Computed values

ZrCuSn [P-6m2] by r²SCAN (remark: doubtful) => bulk resistivity at room temperature 134.3 uOhm cm
LaNiSiN [P4/nmm] by r²SCAN => bulk resistivity at room temperature 21.0 uOhm cm
TiNbNi [Ima2] by r²SCAN => bulk resistivity at room temperature 73.9 uOhm cm
Mg2Rh4ZnSi [P4/mmm] by GGA-PBEsol => bulk resistivity at room temperature 4.8 uOhm cm
ZrTiW [Imma] by r²SCAN => bulk resistivity at room temperature 69.7 uOhm cm
Y₂ZnAl [P4/mmm] by GGA-PBEsol => bulk resistivity at room temperature 39.2 uOhm cm
Ba₂CuZnAl₂ [P6̄m2] by GGA-PBEsol => bulk resistivity at room temperature 65.0 uOhm cm
Hf₂MoAl₃ [R3̄m] by GGA-PBEsol => bulk resistivity at room temperature 48.9 uOhm cm
ScCo₂BSi [I4mm] by r²SCAN => bulk resistivity at room temperature 10.2 uOhm cm
ScIr₂Al₃ [P6/mmm], with the lattice vectors of YIr₂Al₃ by r²SCAN => bulk resistivity at room temperature 30.6 uOhm cm
V₄InGeN₂ [P6̄m2] by r²SCAN => bulk resistivity at room temperature 61.5 uOhm cm
ScAl₂Si [I4/mmm] by r²SCAN => bulk resistivity at room temperature 10.9 uOhm cm
Ta₅MoN₆ [P6̄2m] by r²SCAN => bulk resistivity at room temperature 29.4 uOhm cm
AuBe [P2₁3] by GGA-PBEsol => bulk resistivity at room temperature 23.3 uOhm cm
Y2AuCuGe2 [P3m1] by GGA-PBEsol (remark: doubtful) => bulk resistivity at room temperature 57.4 uOhm cm
BaAgSi [P6₃/mmc] by r²SCAN => bulk resistivity at room temperature 31.9 uOhm cm